Calculated properties

Within LDA, rock-salt zirconium mononitride in No. 225 is found to have a density of states N(E) averaged over approximately EF ± 0.2 eV of 0.321 states/eV per atom and an average Fermi velocity of 10.51 10⁵ m/s.
Within revPBE, the (110) Co1 Cu2 surface in No. 139 (8.7 Å slab) is found to have a density of states N(E) averaged over approximately EF ± 0.2 eV of 0.825 states/eV per atom, a near-EF spin polarization of -71.00 % and a maximum local spin moment of 1.807 μ_B.
antifluorite diberyllium boride was studied in PBEsol, where its density of states N(E) averaged over approximately EF ± 0.2 eV equals 0.248 states/eV per atom and its average Fermi velocity equals 9.627 10⁵ m/s.
Within LDA, C3 Hf2 Zr1 in No. 71 is found to have a density of states N(E) averaged over approximately EF ± 0.2 eV of 0.143 states/eV per atom.
the (010) Al2 Mg1 surface in No. 65 (6.3 Å slab) was studied in LDA, where its density of states N(E) averaged over approximately EF ± 0.2 eV equals 0.639 states/eV per atom.
Within PBE, the (111) L12 NiAu3 surface (4.6 Å slab) (remark: doubtful) is found to have a density of states N(E) averaged over approximately EF ± 0.2 eV of 1.000 states/eV per atom.
Within r2SCAN, the (001) rock-salt lutetium bismuthide surface in No. 225 (12.3 Å slab) is found to have a density of states N(E) averaged over approximately EF ± 0.2 eV of 0.089 states/eV per atom.
the (101) tetragonal YBa2Cu3O6 surface (3.7 Å slab) was studied in r2SCAN, where its density of states N(E) averaged over approximately EF ± 0.2 eV equals 0.945 states/eV per atom.
Within PBE, the (001) Ge1 Mn2 Si1 surface in No. 4 (13.8 Å slab) is found to have a density of states N(E) averaged over approximately EF ± 0.2 eV of 0.723 states/eV per atom, a near-EF spin polarization of -28.45 % and a maximum local spin moment of 2.739 μ_B.
Within r2SCAN, 1T-PtSe2 in P-3m1 is found to have a density of states N(E) averaged over approximately EF ± 0.2 eV of 0.195 states/eV per atom and an average Fermi velocity of 4.649 10⁵ m/s.
Within WC, the (110) rock-salt yttrium bismuthide surface (8.8 Å slab) is found to have a density of states N(E) averaged over approximately EF ± 0.2 eV of 0.299 states/eV per atom.
Within LDA (VWN), the (110) Au1 In2 surface in No. 225 (11.6 Å slab) (remark: doubtful) is found to have a density of states N(E) averaged over approximately EF ± 0.2 eV of 0.404 states/eV per atom.
the (100) FeB-type hafnium monosilicide surface (6.9 Å slab) was studied in PBE, where its density of states N(E) averaged over approximately EF ± 0.2 eV equals 0.488 states/eV per atom.
A two-dimensional structure of Mo1 Se4 Ta1 in No. 8 (layer number N = 1) was studied in LDA, where its density of states N(E) averaged over approximately EF ± 0.2 eV equals 0.602 states/eV per atom.
A (110) film of NiAl (about 12 Å thick) was studied in r2SCAN, where its density of states N(E) averaged over approximately EF ± 0.2 eV equals 0.461 states/eV per atom.
Co1 Ru1 Si2 in No. 123 was studied in LDA, where its density of states N(E) averaged over approximately EF ± 0.2 eV equals 0.480 states/eV per atom and its average Fermi velocity equals 3.802 10⁵ m/s.